Simulation summary

crystal; case; method; remark; result
the gas-phase reaction Se(NEtMe)2 + H2O → Se(NEtMe)(OH) + HNEtMe; -; PBE0-D3(BJ); -; "absolute value of the TS imaginary frequency 152 cm⁻¹; breaking O-H bond length in the transition state 1.815 angstrom; breaking Se-N bond length in the transition state 2.487 angstrom; r‡(N···H), forming 1.021 angstrom; r‡(Se···O), forming 2.022 angstrom"
the gas-phase reaction Sn(OMe)4 + H2S → Sn(OMe)3(SH) + MeOH; -; PBE0-D3(BJ); -; "absolute value of the TS imaginary frequency 658 cm⁻¹; breaking S-H bond length in the transition state 1.517 angstrom; breaking Sn-O bond length in the transition state 2.042 angstrom; r‡(O···H), forming 1.359 angstrom; r‡(Sn···S), forming 2.708 angstrom"
gas-phase reaction Sc(MeCp)3 + H2O → Sc(MeCp)2(OH) + MeCpH; -; PBE0-D3(BJ); -; "absolute value of the TS imaginary frequency 1137 cm⁻¹; breaking O-H bond length in the transition state 1.292 angstrom; breaking Sc-C bond length in the transition state 3.203 angstrom; r‡(C···H), forming 1.362 angstrom; r‡(Sc···O), forming 2.062 angstrom"
the gas-phase reaction Ga(OtBu) → Ga(OH) + Me2C=CH2; -; PBE0-D3(BJ); -; "absolute value of the TS imaginary frequency 1766 cm⁻¹; breaking C-H bond length in the transition state 1.299 angstrom; breaking O-C bond length in the transition state 2.052 angstrom; r‡(O···H), forming 1.356 angstrom"
the gas-phase reaction Mo(NtBu)2(OtBu)2 → Mo(NtBu)2(OH)(OtBu) + Me2C=CH2; -; ωB97M-V; -; "absolute value of the TS imaginary frequency 1003 cm⁻¹; breaking C-H bond length in the transition state 1.205 angstrom; breaking O-C bond length in the transition state 2.472 angstrom; r‡(O···H), forming 1.544 angstrom"
gas-phase reaction vtms → Si(CH2)(CH3)2 + C2H4; vtms: vinyltrimethylsilane, SiC5H12; PBE0-D3(BJ); -; "transition-state imaginary frequency, given as a positive number 1193 cm⁻¹; C-H bond length in the transition state (breaking bond) 1.793 angstrom; Si-C bond length in the transition state (breaking bond) 2.208 angstrom; d(C–H) at the transition state for the incipient bond 1.289 angstrom"
the gas-phase reaction Ir(MeCp)(chd) + NH3 → Ir(NH2)(chd) + MeCpH; chd: 1,3-cyclohexadiene; PBE0-D3(BJ); -; "absolute value of the TS imaginary frequency 892 cm⁻¹; breaking N-H bond length in the transition state 1.470 angstrom; breaking Ir-C bond length in the transition state 3.022 angstrom; r‡(C···H), forming 1.255 angstrom; r‡(Ir···N), forming 2.053 angstrom"
gas-phase reaction La(iPr-fmd)3 + NH3 → La(NH2)(iPr-fmd)2 + HiPr-fmd; iPr-fmd: N,N'-diisopropylformamidinato; PBE0-D3(BJ); -; "absolute value of the TS imaginary frequency 730 cm⁻¹; breaking N-H bond length in the transition state 1.421 angstrom; breaking La-N bond length in the transition state 3.366 angstrom; r‡(N···H), forming 1.195 angstrom; r‡(La···N), forming 2.480 angstrom"
gas-phase reaction Ti(NMe2)3(OMe) → TiH(NMe2)3 + HCHO; -; PBE0-D3(BJ); -; "absolute value of the TS imaginary frequency 122 cm⁻¹; breaking C-H bond length in the transition state 1.956 angstrom; breaking Ti-O bond length in the transition state 2.972 angstrom; r‡(Ti···H), forming 1.780 angstrom"
gas-phase reaction Sc(OiPr)3 + H2O → Sc(OH)(OiPr)2 + iPrOH; -; PBE0-D3(BJ); -; "absolute value of the TS imaginary frequency 917 cm⁻¹; breaking O-H bond length in the transition state 1.201 angstrom; breaking Sc-O bond length in the transition state 2.078 angstrom; r‡(O···H), forming 1.230 angstrom; r‡(Sc···O), forming 2.119 angstrom"
gas-phase reaction Ti(C5Me5)(OiPr)3 → Ti(C5Me5)(OH)(OiPr)2 + propene; -; PBE0-D3(BJ); -; "absolute value of the TS imaginary frequency 1610 cm⁻¹; breaking C-H bond length in the transition state 1.286 angstrom; breaking O-C bond length in the transition state 2.089 angstrom; r‡(O···H), forming 1.374 angstrom"
gas-phase reaction SnH3(SiMe3) → SnH2 + SiHMe3; -; PBE0-D3(BJ); -; "absolute value of the TS imaginary frequency 385 cm⁻¹; breaking Sn-H bond length in the transition state 1.868 angstrom; breaking Sn-Si bond length in the transition state 2.641 angstrom; r‡(Si···H), forming 1.884 angstrom"
gas-phase reaction Sc(Me-amd)3 → Sc(Me-amd)2(CH3) + CH3NCNCH3; Me-amd: N,N'-dimethylacetamidinate; PBE0-D3(BJ); a bond opens before this saddle, over an unknown barrier; "transition-state imaginary frequency, given as a positive number 294 cm⁻¹; length of the breaking C-C bond at the TS 2.362 angstrom; Sc-N bond length in the transition state (breaking bond) 2.188 angstrom; d(Sc–C) at the transition state for the incipient bond 2.308 angstrom"
gas-phase reaction Y(OEt)3 → YH(OEt)2 + MeCHO; -; PBE0-D3(BJ); -; "absolute value of the TS imaginary frequency 175 cm⁻¹; breaking C-H bond length in the transition state 2.858 angstrom; breaking Y-O bond length in the transition state 2.346 angstrom; r‡(Y···H), forming 2.053 angstrom"
gas-phase reaction SiH3(NMe2) + H2O → SiH3(OH) + HNMe2; -; PBE0-D3(BJ); -; "absolute value of the TS imaginary frequency 1090 cm⁻¹; breaking O-H bond length in the transition state 1.248 angstrom; breaking Si-N bond length in the transition state 1.864 angstrom; r‡(N···H), forming 1.238 angstrom; r‡(Si···O), forming 2.094 angstrom"
the gas-phase reaction TaF4(OEt) → TaHF4 + MeCHO; -; PBE0-D3(BJ); -; "absolute value of the TS imaginary frequency 147 cm⁻¹; breaking C-H bond length in the transition state 2.151 angstrom; breaking Ta-O bond length in the transition state 2.213 angstrom; r‡(Ta···H), forming 1.816 angstrom"